1. AgAs2O6 (C2/c): DFT (r2SCAN) (remark: elastically unstable) C46 -8.3 GPa
2. NaAcC2O6 (Pmc21): DFT (r2SCAN) C11 154 GPa, C12 27.0 GPa, C13 49.8 GPa, C22 124 GPa, C23 52.7 GPa, C33 94.9 GPa
3. MnMg4S5 (C2/m): DFT (r2SCAN) C46 2.0 GPa
4. C13H12MnN8 (P-1): r²SCAN+rVV10 C44 7.0 GPa, C55 3.3 GPa, C66 5.1 GPa, C14 -0.4 GPa, C15 1.4 GPa, C16 -3.0 GPa
5. SrMgCu10 (Pmmm): DFT (r2SCAN) C44 37.7 GPa, C55 40.0 GPa, C66 46.8 GPa
6. Zn4BaGe3 (P4/mmm): DFT (r2SCAN) C11 105 GPa, C12 42.2 GPa, C13 45.5 GPa, C33 106 GPa, C44 48.6 GPa, C66 37.4 GPa
7. ScPd5Ga2 (I4/mmm): DFT (r2SCAN) C11 224 GPa, C12 125 GPa, C13 134 GPa, C33 217 GPa, C44 85.9 GPa, C66 75.8 GPa
8. BaIrIn6 (P4/mmm): DFT (r2SCAN) C11 102 GPa, C12 38.2 GPa, C13 43.1 GPa, C33 92.4 GPa, C44 27.9 GPa, C66 31.4 GPa
9. KSeH (R3m): r²SCAN+rVV10 C11 28.5 GPa, C12 13.3 GPa, C13 10.6 GPa, C33 19.1 GPa, C44 11.9 GPa, C14 -7.2 GPa
10. Na4Cu(P3O9)2·4H2O (P-1): DFT (r2SCAN) C24 -6.4 GPa, C25 2.3 GPa, C26 -1.4 GPa, C34 9.7 GPa, C35 -4.1 GPa, C36 -4.9 GPa
11. Mo8Zr3Sc (R3m): DFT (r2SCAN) C11 277 GPa, C12 149 GPa, C13 145 GPa, C33 280 GPa, C44 58.7 GPa, C14 -6.3 GPa
12. C8H4O6U (C2/c): r²SCAN+rVV10 C46 2.1 GPa
13. RhCoZr2 (P21/m): DFT (r2SCAN) C44 68.0 GPa, C55 45.9 GPa, C66 61.5 GPa, C15 -4.4 GPa, C25 0.7 GPa, C35 -8.6 GPa
14. Cs3AuGe4 (Pmmn): DFT (r2SCAN) C44 6.1 GPa, C55 7.3 GPa, C66 6.5 GPa
15. Li6NdB3O9 (P21/c): DFT (r2SCAN) C46 11.3 GPa
16. C11H8Cl2N2OS (P-1): r²SCAN+rVV10 C45 0.5 GPa, C46 0.3 GPa, C56 1.5 GPa